1. orthorhombic Ir₂Rh₄Al₃Ga₃ (Pmmm), 2 + 2 superlattice: r2SCAN formation enthalpy -0.9 eV per atom